Computed values

α-cristobalite SiO2(101) surface with 2.4 OSi(CH3)3 and 2.4 OH groups per nm², C atom (in a molecule with no bond to the surface; bonded to 2 H and 2 C; one of 2 alike) of intact adsorbed BuPO3H2, coverage 0.61 per nm² | PBEsol ΔSCF on r2SCAN+rVV10 geometries (remark: its lab check passed, but had no case like this; one of several forms of this termination) | binding energy E_b of the carbon 1s level with respect to the vacuum level of the surface without adsorbates (calibrated to one measured line): 290.11 eV
amorphous Ga-Zn-O with Ga:Zn = 1:5, Zn atom (bonded to 3 O and 1 H; to 4 O without the defect; 1.67 Å from the defect) at interstitial H (charge -1; as H on metal; nearest metals Zn at 1.6 Å, Zn at 1.7 Å, Ga at 3.3 Å, Zn at 3.4 Å and Zn at 3.5 Å) | DFT (r2SCAN) (remark: not checked against measurements; a learned potential made the glass; usually not the lowest form at this charge; includes a lasting rearrangement of the glass; without the cell's charged background, about 0.2 eV higher per unit of positive charge; with the core hole its sign may differ) | Zn 1s binding energy shift in the initial-state approximation, relative to the Zn mean in the pristine film: 0.81 eV | initial-state contribution to the Zn 1s binding energy shift, referenced to the same atom with no defect present: 0.51 eV
Ga vacancy near the interface of an Al2SiO5 layer on a GaN(0001) substrate, 3.5 Å into the GaN from interface 1, the Ga face, (0001), of GaN against Al2SiO5, at a site bonded to 4 N, Fermi level at the VBM of GaN, against α-Ga | HISS (remark: one site in one model; includes a wider rearrangement of the stack; a hybrid's energy for a metal is a doubtful reference; not checked against measurements) | defect formation energy in charge state +1: 5.41 eV
V_S+NH defect near the interface of a-HfO2 on single-layer MoS2, 1.5 Å into the monolayer MoS2 from interface 1 | HSE06+D3(BJ) (remark: one site in one model; the passivant doesn't stay bonded at the defect; includes a wider rearrangement of the stack; this method missed its lab check) | (+2/+1) charge transition level above the VBM of monolayer MoS2: 0.19 eV | (+1/0) charge transition level above the VBM of monolayer MoS2: 0.62 eV
aqueous conversion of [Co(H3SiO4)(OH)(H2O)4]⁺ (octahedral, singlet, ligand bound by 1 O, protonated at O ×3) to [Co(H3SiO4)(OH)(H2O)4]⁺ (octahedral, quintet, ligand bound by 1 O, protonated at O ×3), ligand, in any protonation state: silicate | ωB97M-V/SMD//B3LYP-D4 with no outer waters (remark: not checked against measurements) | Gibbs energy change under standard-state conditions at 25 °C: 6.8 kJ/mol
bare SnO2(110) in the rutile structure, ordered monolayer of the sulfonic acid C4H10O3S (R-SO3H → RSO3* + H*, R = butyl, H* on a surface anion) | rev-vdW-DF2 (remark: not checked against measurements; sensitive to the slab's thickness; a small difference, which magnifies errors) | ΔE per added molecule (2.33 → 3.11 molecules/nm², ΔE < 0 favorable): -1.8 eV
Si(100)-(2×1), with one H on each dimer atom, etch step (*Si)2(*SiH)Si• + COF2(g) → (*Si)2(*SiH)SiF + COF(g) (the dangling bond taking F from COF2), 1.18 nm² cell | HSE06-D3(BJ)//r2SCAN+rVV10 with a ωB97M-V cluster correction (remark: r2SCAN+rVV10 missed its lab check on barriers; semilocal DFT tends to lower or remove radicals' barriers) | ΔE‡ relative to the adsorbed reactants: 1.45 eV | energy of the transition state with respect to the infinitely separated reactants: 1.25 eV | backward activation energy E_a,b (adsorbed products as reference): 1.99 eV | overall activation barrier including desorption (largest uphill energy difference from any state to a later one): 1.45 eV
bare TiN(100), reaction W(NtBu)2(NMe2)2 → W(NtBu)2(NMe2)* + NMe2* (dissociative adsorption), 1.16 nm² cell | transition-state theory on rev-vdW-DF2//r2SCAN+rVV10 (remark: r2SCAN+rVV10 missed its lab check on barriers; a lower path may exist; crowded by its periodic images) | log₁₀ of the first-order rate constant for reaction from the adsorbed state, in s⁻¹, at 100 °C: 0.7 | log₁₀ of the first-order rate constant for reaction from the adsorbed state, in s⁻¹, at 200 °C: 3.5 | log₁₀ of the first-order rate constant for reaction from the adsorbed state, in s⁻¹, at 300 °C: 5.3 | log₁₀ of the first-order rate constant for reaction from the adsorbed state, in s⁻¹, at 400 °C: 6.6
zinc-blende-type GaN alloyed with Mg and Sn at cation fractions of 16.7% and 16.7%, respectively, stress-free, one quasi-random Ga32Mg8Sn8N48 cell | DFT (LDA) (remark: the same calculation in HSE06 missed its lab check) | calculated band-gap energy (counting any defect levels): 1.10 eV
fluorinated monoclinic HfO2(-111) surface (18.3 F/nm²), C atom (bonded to 3 H and Si; one of 3 alike) of intact adsorbed SiHMe3, coverage 0.76 per nm² | r2SCAN ΔSCF on r2SCAN+rVV10 geometries (remark: not checked against measurements; the surface is metastable, as it has a lower form; a bond of the surface opens) | core-level C 1s binding-energy shift (relative to C bonded to 3 H and Si in gaseous SiHMe3): -0.12 eV | initial-state part of the C 1s shift (relative to C bonded to 3 H and Si in gaseous SiHMe3): 0.91 eV | final-state (screening) part of the C 1s shift (relative to C bonded to 3 H and Si in gaseous SiHMe3): -1.03 eV
the reaction (CH3)2NNH2* → CH3N(CH2)NH2* + H* on Ru(0001) precovered with 2.9 PF3 per nm², 1.02 nm² cell | harmonic transition-state theory on RPBE//rev-vdW-DF2 (remark: any barrier to entering the layer is left out; may be too fast, as any rise to the separated fragments isn't counted) | log10 of the reactive sticking coefficient at 300 °C, neglecting site blocking by the layer: -7.6
boron nitride (F-43m, no. 216), defect pair of C incorporated on the N sublattice and Mg incorporated on the B sublattice, charge -1, spin 1/2, about C3v symmetry, nucleus: Mg with 3 N at 1.83 Å and 1 C at 1.88 Å, part of the defect, 1.88 Å from the atom with the most spin | r2SCAN on HSE06 geometries (remark: the isotropic part lacks core polarization) | A_iso(²⁵Mg): -33.6 MHz | b(²⁵Mg) = (A∥ − a)/2: -7.08 MHz
parallel bilayer of CdI2-type ZnI2 sliding from AbC AbC to AbC BcA stacking, sites lettered from the bottom, anions in capitals | DFT (LDA) (remark: not checked against measurements) | in-plane lattice parameter a constrained to the monolayer value: 3.941 Å | energy barrier for sliding out of AbC AbC stacking: 18.92 meV per unit cell | sliding energy barrier per unit area, starting from AbC AbC stacking: 1.407 meV Å⁻² | barrier to interlayer sliding from the AbC BcA stacking order: 9.98 meV per unit cell | peak interlayer shear stress out of AbC AbC stacking: 276 MPa
YAG (YAG) (Ia-3d, no. 230), Ni incorporated on the Y sublattice | r2SCAN with HSE06 band edges (remark: this method missed its lab check on levels) | zero-phonon line for electron capture in charge state 0: 4.44 eV | Franck–Condon shift for electron capture at charge 0: 0.82 eV | mean phonon energy of the q → q − 1 electron-capture transition with q = 0: 68 meV | Huang–Rhys factor (lower bound) for electron capture in the 0 charge state: 12.0 | classical NMP barrier (e⁻ capture, initial charge state 0): 4.02 eV | full width at half maximum of the emission band at 300 K for electron capture at charge 0: 0.60 eV
corundum (alumina), defect pair of C incorporated on the Al sublattice and La incorporated on the Al sublattice, charge -2, spin 1/2, about C1 symmetry, nucleus: O with 4 Al at 1.84 to 1.99 Å, 2.37 Å from the atom with the most spin | r2SCAN on HSE06 geometries (remark: in a test radical the isotropic part was over 25% off the all-electron value) | isotropic part of the ¹⁷O hyperfine tensor: -26.0 MHz | anisotropic part b of the ¹⁷O hyperfine interaction (A∥ = a_iso + 2b): -6.37 MHz
a shorted capacitor of polar (Pca21) HfO2 (001) between Ru(0001) electrodes, 8 cation planes thick, hcp Ru strained to fit the film, abrupt single-domain model, polarization counted from cubic fluorite | r2SCAN+rVV10 (remark: not checked against measurements; the electrode is strained by up to 6.4%) | electric field across the film thickness (negative when opposing the polarisation): 2.8 MV/cm